Calculated properties

According to HSE06, the (100) Zn₆S₅Se surface (space group C2, No. 5) (11.5 Å film) has a theoretical Eg (direct) of 3.283 eV. At the B3PW91 level, N substituting for P (site 3 of 3) in In5AlP3As3 (space group P1) (1 in 6) shows a theoretical maximum bandgap in the neighbourhood of the Fermi energy of 0.800 eV and a theoretical HOMO-LUMO energy gap ΔEHL of 0.800 eV. At the HSE06 level, the (100) magnesium sulphate surface (space group I4̄, No. 82) (5.2 Å film) shows a theoretical Eg (direct) of 7.342 eV. According to r2SCAN, a neutral Heᵢ center in Y₂RhAl₈ (space group P4/mmm, No. 123) (33-atom cell, from the pure elements) has an energy of formation of 1.4 eV. At the TASK level, SrBiBS₄ (space group C2/m, No. 12) shows a directionally averaged hole effective mass (harmonic mean) of 0.667 m_0. At the r2SCAN level, AgBC₄PN₃ (space group R3m, No. 160) shows a volume per atom of 20 Å³/atom. At the r2SCAN level, Cd2HgZnTe4 (space group Pmm2) shows a lattice constant a of 4.549 Å, a lattice parameter b of 9.110 Å and a unit-cell parameter c of 6.467 Å. At the r2SCAN+SOC level, an Al_{Mg} center in Mg₃La₃Au₂In (space group P31m, No. 157) (1 in 9) shows a N(E) within ~0.4 eV of EF of 0.648 states/eV per atom. According to vdW-DF3-opt1, Ta substituting for Ti in TiWPt2Si4 (space group P4/mmm) (1 in 4) has a N(E) within ~0.4 eV of EF of 0.495 states/eV per atom. According to LDA, a (10-10) film of Sr2Zn6Ga3 (about 13 Å thick (on the ordered crystal's own axes), with In for the outermost Ga) has an electron work function of 3.3 eV. According to HISS, the (101̄0) BaPdO₃ surface (space group P6₃mc, No. 186) (4.9 Å film) has an ionization energy of 5.3 eV. According to SG4, Y8FeSb3Te2Se2 (space group C2/m) (remark: doubtful: it includes the strain energy of another functional's geometry) has a mixing enthalpy with respect to R3̄m Y₈FeSb₃Te₄ and R3̄m Y₈FeSb₃Se₄ of -8.913 meV per atom. According to HSE06, a neutral Al_{Ti} center in titanium trialuminide (space group R3̄m, No. 166) (36-atom cell, Ti-rich) (remark: doubtful: it includes the strain energy of another functional's geometry) has an energy of formation of 0.1 eV. At the r2SCAN+rVV10 level, Fe₈Pt₃Ni (space group Pmmm, No. 47) shows a N(E) within ~0.4 eV of EF of 0.648 states/eV per atom, a spin polarization ratio near the Fermi energy of -64.00 % and a maximum local spin moment of 3.181 Bohr magnetons. According to HSE06+D3(BJ), an ultrathin sheet of VSe₂H (space group R3m, No. 160) (5 layers) has a theoretical Eg (direct) of 2.400 eV. According to PBEsol+DMFT, the (110) MnGaSi surface (space group I4/mmm, No. 139) (8.3 Å film) has a long-time d-shell moment in the paramagnet (maximum over sites) of 2.608 Bohr magnetons and a largest instantaneous d-shell magnetic moment of 2.979 Bohr magnetons.